Calculated properties

| compound | symmetry | theory | result |
|---|---|---|---|
| Sr$_8$Fe$_8$O$_{23}$ | I4/mmm | r2SCAN meta-GGA | shear elastic modulus 88 GPa; Young's modulus E 224 GPa |
| Eu$_2$CuH$_6$ | Fm$\bar{3}$m | r2SCAN meta-GGA | largest atom-resolved magnetic moment 6.61 μB; magnetic polarization J 0.00 T; unsigned degree of spin polarisation at E$_F$ 0.00 %; E(lowest non-FM order) − E(FM) -16 meV per magnetic atom |
| ScGeO$_3$ | P$\bar{3}$1m | the study of doping limits (r²SCAN, against HSE06's band edges) | p-type Fermi-level pinning energy above the valence-band maximum 1.66 eV; E$_C$ − E$_F$ at the n-type doping limit 0.78 eV |
| Ca2Au9Zn3 | C2/c | r2SCAN meta-GGA | incompressibility 99 GPa |